Computed values

Crystal & Symmetry & System & Method & Remark & Energy of formation [eV per atom] \\
\hline
Hf2ZrFe6Al3 & Immm & - & DFT-PBEsol & - & -0.4 \\
KRbAg2O4 & Amm2 & - & optPBE-vdW & - & -0.9 \\
Ti4C3O & R-3m & - & MS0 & doubtful: it includes the strain energy of another functional's geometry & -1.4 \\
BaPt4Al4 & I4/m & - & DFT-PBEsol & - & -0.9 \\
Cu3Ni3Ti2 & R32, no. 155 & - & DFT-r2SCAN & - & -0.3 \\
BiCu & Pmma, no. 51 & 2D sheet, 1 layer & HSE06+D3(BJ) & doubtful: it includes the strain energy of another functional's geometry & 0.2 \\
PtSn2S6 & C2/m, no. 12 & - & optB86b-vdW & doubtful: it includes the strain energy of another functional's geometry & -0.6 \\
Ta2AgNaN4 & I-4, no. 82 & - & PET-OMAD-S (machine-learned potential) & - & -0.7 \\
InSn2Sb & I-42d & - & SevenNet-l3i5 (machine-learned potential) & - & 0.1 \\
Rb2TeBr6 (rubidium hexabromotellurate) & I4/m, no. 87 & - & MACE-MPA-0+D3(BJ) (machine-learned potential) & - & -1.4 \\
ScSbSe2Te & Cm & - & DFT (LDA) & doubtful: it includes the strain energy of another functional's geometry & -0.8 \\
Ti2Mo2Rh & I4/mmm & - & DFT-PBEsol & - & -0.5 \\
Mn3Cr5Co & Imm2 & - & DFT-PBEsol & - & 0.1 \\
Pt3Te2Se & R32 & - & DFT-HSE06 & doubtful: it includes the strain energy of another functional's geometry & -0.2 \\
Si5C3 & P3m1, no. 156 & - & MACE-MPA-0 (machine-learned potential) & - & 0.1 \\
Al5As3Se3 & Pmm2, no. 25 & - & rMS-RPBEl & - & -0.7 \\
Al3B3N3Sb2P & P31m, no. 157 & - & DFT (LDA) & doubtful: it includes the strain energy of another functional's geometry & -0.5 \\
Sc5BiSe4 & Immm & - & SevenNet-0 (machine-learned potential) & - & -1.4 \\
NiFe5 & C2/m, no. 12 & - & MACE-MPA-0 (machine-learned potential) & not the ground state & 0.1 \\
CoRhMgSi & F-43m, no. 216 & - & r²SCAN+rVV10 & doubtful: it includes the strain energy of another functional's geometry & -0.5 \\
BaBiSbO4 & C2/m & - & PBEsol+D3 & doubtful: it includes the strain energy of another functional's geometry & -1.8 \\
Ni5CuSb2 & I4/mmm, no. 139 & - & MACE-MPA-0 (machine-learned potential) & - & -0.1 \\
WNbSe2Te2 & Cm, no. 8 & - & rev-vdW-DF2 & doubtful: it includes the strain energy of another functional's geometry & -0.4 \\
GaAlBAs3 & Imm2 & - & r²SCAN+D3(BJ) & - & -0.2 \\
Ni3Ta & P6_3/mmc, no. 194 & - & DFT-r2SCAN & - & -0.3 \\
ordered Cd0.75Zn0.25S0.5Se0.5 & Amm2, no. 38 & - & DFT-HSE06 & doubtful: it includes the strain energy of another functional's geometry & -0.6 \\
SnAu2BaS4 & I222, no. 23 & - & r²SCAN+SOC & doubtful: it includes the strain energy of another functional's geometry & -0.9 \\
BiCu6AsTe8 & Amm2, no. 38 & - & mBEEF & doubtful: it includes the strain energy of another functional's geometry & -0.1 \\
Fe10B4GaGe & I422 & - & DFT-r2SCAN & - & -0.2 \\
InBiSe3 & Pnma, no. 62 & - & SevenNet-0 (machine-learned potential) & - & -0.5 \\
ordered Hf0.75Zr0.25TiGe & Amm2, no. 38 & - & DFT-PBEsol & - & -0.8 \\
ordered Hf0.75Zr0.25O2 & Pm, no. 6 & - & DFT (LDA) & doubtful: it includes the strain energy of another functional's geometry & -4.0 \\